## gas-phase dissociation Ru(Me-amd)2(CO)2 → Ru(Me-amd)(CO)2 + Me-amd, Me-amd: N,N'-dimethylacetamidinato
ωB97M-V//ωB97X-D3(BJ) results
remark: not checked against measurements
bond dissociation energy at 0 K: 3.08 eV

## H₂S on the unpassivated, Ti-terminated (111) surface of TiN, coverage 1.08 per nm², intact
r²SCAN+rVV10 results
remark: the slab's magnetism is unchecked; the slab's magnetism is probably much exaggerated; at best metastable, as a reacted form is lower in r2SCAN+rVV10
substrate deformation energy E_def,sub: 0.02 eV
E(adsorbate in adsorbed geometry) − E(relaxed free adsorbate): 0.02 eV
E_int between the deformed adsorbate and surface: -1.49 eV
adsorption energy contribution from nonlocal vdW correlation: -0.21 eV
ΔE_ZPE on adsorption: 0.08 eV
maximum harmonic frequency of the adsorbate: 2387 1/cm

## amorphous GeO2, reaction Ge-O + H2 → Ge-H + H-O of one molecule with one Ge-O bond, at one 1.76 Å bond picked as typical, with the attacked Ge bonded to 4 O, and the leaving O to 2 Ge at an angle of 126° to the bond
PBE0-D3(BJ) on r²SCAN+rVV10 geometries results
remark: not checked against measurements; a learned potential made the glass
relative energy ΔE of the reactant complex (free gas + empty glass = 0): -0.09 eV

## extra Cs atom in fluorosilicate glass (SiOF) with 7% F, charge +1, mean over cells
HSE06 on r²SCAN geometries results
remark: not checked against measurements; the glass is a bond-switching model
energy barrier to migrate 10 Å from the most stable site: 1.86 eV

## the gas-phase dissociation nBu → 1-C4H8 + H, parent molecule: butyl radical
ωB97M-V//ωB97X-D3(BJ) results
remark: not checked against measurements
bond dissociation energy at 0 K: 1.40 eV

## gas-phase reaction BCl2(OMe) → BHCl2 + HCHO
ωB97M(2)//PBE0-D3(BJ) results
remark: not checked against measurements
298 K reaction enthalpy: 222.1 kJ/mol

## pair of neutral He and Pb atoms in vacuum, lowest electronic state found, relative to the separate atoms
scalar-relativistic r²SCAN results
remark: not checked against measurements
interaction potential at an internuclear distance of 0.35 Å: 764.3 eV
interaction potential at an internuclear distance of 0.4 Å: 542.1 eV
interaction potential at an internuclear distance of 0.45 Å: 393.1 eV
interaction potential at an internuclear distance of 0.5 Å: 291.3 eV

## monoclinic HfO2 [P21/c], Si on Hf's site next to interstitial H, charge 0, spin 1/2, about C1 symmetry, nucleus: O with 3 Hf at 2.06 to 2.16 Å, 2.85 Å from the atom with the most spin
HSE06 results
remark: this charge is never the stable one
principal component of A(¹⁷O) with the smallest absolute value: -16.9 MHz
principal component of A(¹⁷O) with the second-largest magnitude: -17.0 MHz
¹⁷O A-tensor eigenvalue of largest magnitude: -26.4 MHz
core spin-polarisation contribution to A_iso(¹⁷O): 2.03 MHz